Computed values

PbGeMo2Te6 in R3, +1% biaxial strain in the (0001) plane; DFT-LDA; net spin moment: 0.39 μ_B/atom
wurtzite ZnSe in P63mc, +1% uniaxial strain along [0001]; DFT (PBE); strain energy per atom: 0.555 meV/atom; uniaxial stress (tension positive): 0.959 GPa
intermetallic Ru$_{6}$Ir in P-3m1, (10-10) biaxial strain, ε = +1.6%; SevenNet-0 (machine-learned potential); strain energy per atom: 2.623 meV/atom; mean in-plane stress (negative in compression): 2.060 GPa
tin silicide SnSi$_{3}$ in P-4m2, cell parameters taken from GeSi$_{3}$; AM05 (remark: doubtful); D(E) averaged from about 0.2 eV below to about 0.2 eV above E$_{F}$: 0.029 states/eV per atom
intermetallic AuCu$_{4}$Al$_{5}$ in C2/m; DFT (PBE); D(E) averaged from about 0.2 eV below to about 0.2 eV above E$_{F}$: 0.217 states/eV per atom
Al$_{4}$SbP$_{3}$ in P-43m; DFT (PBE); formation energy per atom: -0.45 eV per atom
In$_{3}$As$_{2}$Sb in P3m1; PET-OMAD-S (machine-learned potential); modulus of rigidity (Hill average): 21.74 GPa; Hill-averaged Young's modulus: 56.56 GPa; elastic stiffness constant C$_{11}$: 80.88 GPa; elastic stiffness constant C$_{12}$: 31.53 GPa; elastic stiffness constant C$_{13}$: 28.26 GPa; elastic stiffness constant C$_{33}$: 87.85 GPa
Al$_{5}$P$_{2}$As$_{3}$ in R3m, (0001) biaxial strain, ε = -0.5%; r2SCAN meta-GGA; volume: 21.7 Å3/atom